α-cristobalite SiO2(101) with 4.9 single silanols per nm², surface O atom (bonded to H and Si, and to Hf of the adsorbate; level with the adsorbate-free surface's top heavy atom) beside the adsorbed product of the step Hf-O-H* + GaMe3 → Hf-O-GaMe2* + CH4 (earlier: HfCl4 binds at O-H and loses Cl as HCl, then H2O replaces the grafted group's Cl with OH, releasing HCl (three times)), coverage 0.61 per nm² by r²SCAN on r²SCAN+rVV10 geometries (remark: the product may have lower forms) → Bader charge of O (ground state) -1.46 e, Bader charge of O (with the core hole, counting its charge) -0.90 e
α-aluminum oxide in #167, cobalt at the aluminum position (Co_Al), charge 0, atom: O with 3 Al at 1.85 to 1.96 Å and 1 Co at 1.92 Å, 1.9 Å from the defect by DFT (r2SCAN) → Bader charge of O (ground state) -1.49 e, change in the Bader charge of O (from the perfect crystal) 0.18 e
monoclinic HfO2 in P21/c, Mg on Hf's site next to Si on Hf's site, charge -2, atom: O with 1 Si at 1.64 Å, 1 Hf at 2.06 Å and 1 Mg at 2.08 Å, 1.6 Å from the defect by DFT (r2SCAN) → Bader charge of O (ground state) -1.51 e, change in the Bader charge of O (from the perfect crystal) -0.22 e